{"compound": "amorphous Al2O3 with 7.2×10¹⁴ OH/cm²", "system": "reaction C2H5S2* + H* → ethanedithiol at a full inhibitor layer of 1,2-ethanedithiol (bound by ethanedithiol + OH* → C2H5S2* + H2O; 2.7 per nm²), in-plane cell area 1.11 nm²", "method": "transition-state theory on optB88-vdW//r2SCAN+rVV10", "remark": "r2SCAN+rVV10 missed its lab check on layers' densities and losses; one patch of a glass that a learned potential made; the loss may only thin the layer; the reference surface relaxed to a lower form; the slab has a lower form", "base-10 logarithm of the per-site net rate in s⁻¹ at 150 °C, assuming no competing reactions": 3.8, "base-10 logarithm of the per-site net rate in s⁻¹ at 250 °C, assuming no competing reactions": 6.5, "base-10 logarithm of the per-site net rate in s⁻¹ at 350 °C, assuming no competing reactions": 8.2, "base-10 logarithm of the per-site net rate in s⁻¹ at 450 °C, assuming no competing reactions": 9.5}
{"compound": "bare Cu(111) surface", "system": "reaction Hthd → C11H19O2* + H* (by C-H scission; Hthd = 2,2,6,6-tetramethyl-3,5-heptanedione (enol)), 1.48 nm² supercell, gas pressure 10 Pa", "method": "transition-state theory on optB88-vdW//r2SCAN+rVV10", "remark": "r2SCAN+rVV10 missed its lab check on sticking probabilities; assumes that the H is carried off; with estimated vibrations", "base-10 logarithm of the per-site net rate in s⁻¹ at 150 °C, assuming no competing reactions": -5.9, "base-10 logarithm of the per-site net rate in s⁻¹ at 250 °C, assuming no competing reactions": -4.8, "base-10 logarithm of the per-site net rate in s⁻¹ at 350 °C, assuming no competing reactions": -4.0, "base-10 logarithm of the per-site net rate in s⁻¹ at 450 °C, assuming no competing reactions": -3.4}
{"compound": "model SiOCH: methylated a-SiO2, 2.8 Si-CH3 nm⁻², 1.4 OH nm⁻²", "system": "reaction Mo(C6H6)2 → Mo(C6H6)* + C6H6, 1.45 nm² supercell, gas pressure 10 Pa", "method": "transition-state theory on r2SCAN+rVV10", "remark": "this method missed its lab check on sticking probabilities; a lower path may exist; a structure isn't fully relaxed; an upper limit; from a constrained structure, not a true saddle; one patch of a glass that a learned potential made; the slab may have a lower form; with estimated vibrations", "base-10 logarithm of the per-site net rate in s⁻¹ at 150 °C, assuming no competing reactions": -22.4, "base-10 logarithm of the per-site net rate in s⁻¹ at 250 °C, assuming no competing reactions": -17.6, "base-10 logarithm of the per-site net rate in s⁻¹ at 350 °C, assuming no competing reactions": -14.3, "base-10 logarithm of the per-site net rate in s⁻¹ at 450 °C, assuming no competing reactions": -11.9}
{"compound": "amorphous Si3N4 with 4.3×10¹⁴ cm⁻² NH2 and 4.3×10¹⁴ cm⁻² NH", "system": "reaction [C5H7O2]* + Hf(NO3)4 → NO3* + [C5H7O2]Hf(NO3)3 at a full inhibitor layer of acetylacetone (enol) (bound by Hacac + NH2* → C5H7O2* + NH3; 3.4 per nm²), 1.16 nm² supercell, gas pressure 10 Pa", "method": "transition-state theory on r2SCAN+rVV10", "remark": "not checked against measurements; a higher saddle may lie on the way; from a constrained structure, not a true saddle; its edge-sharing tetrahedra may be unusually reactive; one patch of a glass that a learned potential made; the slab has a lower form; with estimated vibrations", "base-10 logarithm of the per-site net rate in s⁻¹ at 150 °C, assuming no competing reactions": -39.1, "base-10 logarithm of the per-site net rate in s⁻¹ at 250 °C, assuming no competing reactions": -30.4, "base-10 logarithm of the per-site net rate in s⁻¹ at 350 °C, assuming no competing reactions": -26.1}
{"compound": "bare Ru(0001)", "system": "reaction Ru(tmm)(CO)3 → C7H5O3Ru* + H* (by C-H scission; Ru(tmm)(CO)3 = tricarbonyl(trimethylenemethane)ruthenium) at a full inhibitor layer of HCOOH (bound by HCOOH → CHO2* + ½ H2; 7.6 per nm²), less one molecule per cell,, 1.57 nm² cell, gas at 10 Pa", "method": "transition-state theory on optB88-vdW//r2SCAN+rVV10", "remark": "not checked against measurements; an unconfirmed saddle; assumes that the H is carried off; the inhibitors move aside, over an unknown barrier; with estimated vibrations", "base-10 logarithm of the per-site net rate in s⁻¹ at 150 °C, assuming no competing reactions": -13.9, "base-10 logarithm of the per-site net rate in s⁻¹ at 250 °C, assuming no competing reactions": -11.5, "base-10 logarithm of the per-site net rate in s⁻¹ at 350 °C, assuming no competing reactions": -9.8}
{"compound": "bare W(110) surface", "system": "reaction [S]* + MoO2Cl2 → Cl* + [S]MoO2Cl* at a full inhibitor layer of butanethiol (bound by BuSH → C4H9* + S* + ½ H2; 2.7 per nm²), 1.48 nm² supercell, gas pressure 10 Pa", "method": "transition-state theory on optB88-vdW//r2SCAN+rVV10", "remark": "not checked against measurements; from a constrained structure, not a true saddle; the adsorbed precursor is ionized, so this holds only at about one per cell; the product can fall back, so it assumes a further step that takes 1 s; the top may be a constrained point on the way into the layer; with estimated vibrations", "base-10 logarithm of the per-site net rate in s⁻¹ at 250 °C, assuming no competing reactions": -7.0, "base-10 logarithm of the per-site net rate in s⁻¹ at 400 °C, assuming no competing reactions": -8.6, "base-10 logarithm of the per-site net rate in s⁻¹ at 550 °C, assuming no competing reactions": -9.6}
{"compound": "O-terminated TiN(111) with 1 ML O on the sites of the next N layer and H on 1/3 of the O atoms", "system": "reaction O-H* + butanal → O-(butanal·H)*, 0.93 nm² supercell, gas pressure 10 Pa", "method": "transition-state theory on r2SCAN+rVV10", "remark": "this method missed its lab check on sticking probabilities; the product can fall back, so it assumes a further step that takes 1 s", "base-10 logarithm of the per-site net rate in s⁻¹ at 150 °C, assuming no competing reactions": -6.1, "base-10 logarithm of the per-site net rate in s⁻¹ at 250 °C, assuming no competing reactions": -7.8, "base-10 logarithm of the per-site net rate in s⁻¹ at 350 °C, assuming no competing reactions": -9.0, "base-10 logarithm of the per-site net rate in s⁻¹ at 450 °C, assuming no competing reactions": -9.8}
{"compound": "amorphous HfO2 with 6.7×10¹⁴ OH/cm²", "system": "reaction [C2H3O2]* + Hf(NEtMe)4 → NEtMe* + [C2H3O2]Hf(NEtMe)3* (Hf(NEtMe)4 = tetrakis(ethylmethylamido)hafnium) at a full inhibitor layer of acetic acid (bound by AcOH + OH* → C2H3O2* + H2O; 6.7 per nm²), less one molecule per cell,, 1.19 nm² supercell, gas pressure 10 Pa", "method": "transition-state theory on HSE06-D3(BJ)//r2SCAN+rVV10", "remark": "not checked against measurements; an unconfirmed saddle; crowded by its periodic images; one patch of a glass that a learned potential made; the product can fall back, so it assumes a further step that takes 1 s; with estimated vibrations", "base-10 logarithm of the per-site net rate in s⁻¹ at 150 °C, assuming no competing reactions": -28.3, "base-10 logarithm of the per-site net rate in s⁻¹ at 250 °C, assuming no competing reactions": -26.8, "base-10 logarithm of the per-site net rate in s⁻¹ at 350 °C, assuming no competing reactions": -25.7}